SiIN(C(CH3)(NCH3))(CH3)* → SiN(C(CH3)(NCH3))(CH3)* + I* on the Si-terminated IrSi(011) surface (b < a < c); r2SCAN+rVV10//rev-vdW-DF2 (remark: not checked against measurements); reaction energy (each species adsorbed separately) -0.04 eV
bare molybdenum(110), reaction C6H17N2Si* + H2 → SiMe2(NMe2)2 + H* at a full inhibitor layer of bis(dimethylamino)dimethylsilane (bound by SiMe2(NMe2)2 → SiC6H17N2* + ½ H2; 2.0 per nm²), lateral cell area: 1.54 nm²; rev-vdW-DF2//r2SCAN+rVV10 (remark: r2SCAN+rVV10 missed its lab check on layers' densities and losses); reaction energy (from the separated reactants to the adsorbed products) -0.34 eV; reaction energy (from the separated reactants to the separated products) 0.24 eV; desorption energy of the gaseous product 0.58 eV